Calculated properties

Within G0W0@PBEsol, NaSn₄S₈ (C2/m, monoclinic) (start: PBEsol) is found to have a quasiparticle weight Z at the Fermi level by G0W0 from PBEsol of 0.624, a narrowing of the bands at the Fermi level by G0W0 from PBEsol of -3 % and an occupied bandwidth by G0W0 from PBEsol of 0.41 eV.
Within r2SCAN meta-GGA, Ra₃TiTa₄O₁₅ (Pc, monoclinic) is found to have a volume of 14 Å³/atom.
AgCd2InS4 (Cm) was studied in r2SCAN meta-GGA, where its bulk modulus equals 57 GPa.
SrZr(BO₃)₂ (R3̄, rhombohedral) was studied in r2SCAN meta-GGA, where its net magnetic moment equals 0.0 μB/atom.
Within r2SCAN meta-GGA, the (101̄0) face of Ba₄Ta₂O₉ (P6₃/m, hexagonal) is found to have a surface energy of 0.9 J/m2.
The (110) face of Nb₆Si₅ (Ibam, orthorhombic) was studied in r2SCAN meta-GGA, where its surface energy equals 2.1 J/m2.
perovskite CaHfO₃ was studied in r2SCAN meta-GGA, where its lattice thermal conductivity in its best direction at 300 K by the Boltzmann equation in r2SCAN equals 5.24 W/(m K) and its rise in the lattice thermal conductivity in r2SCAN at 300 K with one isotope of each element equals 0.7 %.
The (112̄1) face of ordered HgTe₀.₂S₀.₈ (P3m1, trigonal) was studied in r2SCAN+rVV10, where its surface energy equals 0.3 J/m2.
Within r2SCAN meta-GGA, Sc2Sn2O7 (P21/c) is found to have a formation energy of -2.6 eV/atom.
LuPt₂Al (P6₃/mmc, hexagonal) was studied in r2SCAN meta-GGA, where its density equals 13.67 g/cm³, its cohesive energy equals 6.08 eV/atom and its states at Fermi level equals 0.536 per eV per atom.
Within r2SCAN meta-GGA, the (101̄0) face of Hf₆CoBi₂ (P6̄2m, hexagonal) (NM calculation) is found to have a work function of 4.0 eV.
Ni₆SbTe₂ (I4mm, tetragonal) was studied in r2SCAN+rVV10, where its net magnetic moment equals 0.0 μB/atom.